DFT results

[HSE] monoclinic HfO2, N-Nb pair (N_O–Nb_Hf), charge +1, spin 1/2, on the O site with 3 Hf at a mean 2.08 Å, about C1 symmetry, nucleus: Hf with 6 O at 2.04 to 2.24 Å and 1 N at 2.17 Å, 2.17 Å from the atom with the most spin (remark: hardly checked against measurements for such a metal; this charge is never the stable one; the isotropic part lacks core polarization): principal ¹⁷⁷Hf hyperfine value (smallest in size) = -15.8 MHz, principal ¹⁷⁷Hf hyperfine value (middle in size) = -18.4 MHz, principal ¹⁷⁷Hf hyperfine value (largest in size) = -19.8 MHz